Q: What does DFT (r2SCAN) give for a Zn substitutional on Cu adjacent to a Cl substitutional on O in Cu₂O (cuprous oxide) (space group Pn-3m) (most favourable atomic arrangement for each defect charge) (remark: the supercell may bias an open shell's anisotropy; not checked against measurements)?
A: The lowest eigenvalue of the elastic dipole tensor in charge state +1, with the Fermi level at the VBM (positive for lattice expansion) is 10.6 eV, the second-largest principal value of the elastic dipole tensor P_ij at q = +1 with the Fermi level at the valence band edge (positive sign for expansion) is 10.9 eV and the most positive principal value of the elastic dipole tensor for charge state +1, Fermi level pinned at the VBM (positive for an expansive defect) is 14.4 eV.

Q: What does rev-vdW-DF2 give for solid Ga(iPr-guan)2H (molecular crystal, sp. gr. P21/c, Z(primitive) = 4, assumed isotypic with the Al analogue) (remark: this method missed its lab check on differences between like compounds; this functional's sublimation energies depend on the pseudopotentials)?
A: The E_sub (no ZPE or thermal corrections) is 130.0 kJ mol⁻¹, the Δ_subH at 298 K (approximated by static Δ_subE − 2RT) is 125.0 kJ mol⁻¹, the static sublimation energy without molecular relaxation is 139.3 kJ mol⁻¹ and the conformational energy change from the in-crystal to the relaxed gas-phase geometry is -9.3 kJ mol⁻¹.

Task: estimate the r2SCAN with HSE06 band edges result for interstitial Si in luzonite Ga3AlAs4 (space group P-43m) (an ordered alloy) (remark: a charge may not be stable; a lower state may be missing).
Answer: (0/2-) defect level above the top of the valence band 1.57 eV and (0/2-) defect level below the bottom of the conduction band 0.10 eV

Q: What does DFT (r2SCAN) give for an O atom (bonded to 2 In and 1 Zn; 3.90 Å from the defect) at interstitial H (charge -1; as a hydroxyl; nearest metals Zn at 2.5 Å, In at 2.5 Å, Zn at 2.6 Å, In at 2.7 Å and Zn at 2.7 Å) in amorphous indium-zinc oxide (1:3 In:Zn) (remark: not checked against measurements; a learned potential made the glass; it may ionize in a larger cell; metals trap two of the electrons, and in HSE06 such forms are almost never as stable as charge +1; without the cell's charged background, about 0.2 eV higher per unit of positive charge; with the core hole its sign may differ)?
A: The initial-state ΔBE(O 1s) vs. the O mean in the defect-free film is -0.51 eV and the defect-induced initial-state shift in the O 1s binding energy of the same atom is -0.05 eV.

Task: estimate the HSE06 at r2SCAN's lattice result for B on Si's site next to Mg on Si's site in 4H-SiC (space group P63mc) (4H polytype, charge -2, C1 symmetry).
Answer: d_min(B–C) at the defect 1.665 Å

Q: What does r2SCAN on r2SCAN+rVV10 geometries give for a Ga atom (in a molecule with no bond to the surface; bonded to 3 C) of intact adsorbed GaEt3 on Ru(0001) with 1 ML of H in fcc sites (surface coverage 0.99 nm⁻²)?
A: The ground-state QTAIM charge of Ga is 1.20 e.

Task: estimate the r2SCAN+rVV10 result for ZrN (100) surface, bare before adsorption, with 19.1 × 10¹⁴ F atoms/cm² adsorbed (0.84 nm² surface cell) (remark: a rebuilt layer, which a real surface needn't reach; from a provisional projection; the slab may be too thin).
Answer: average ICOHP of the intact Zr–N back bonds before surface modification (lifted surface Zr bonded to 6 added F) -3.57 eV and mean ICOHP per surviving Zr–N back bond on the modified surface (lifted surface Zr bonded to 6 of the added F atoms) -3.65 eV

Q: What does RPBE give for a 5-atom Ti cluster on Rh(111) (unreacted with the surface) (remark: the same calculation in r2SCAN+rVV10 missed its lab check; a larger cell may hold a lower, longer shape)?
A: The E(heaped or upright) − E(flat-lying) is 2.39 eV.